compound	symmetry	method	electronic density of states near the Fermi level (within about 0.2 eV) [states/eV per atom]
VIr2	No. 63	hybrid DFT (HSE06)	0.669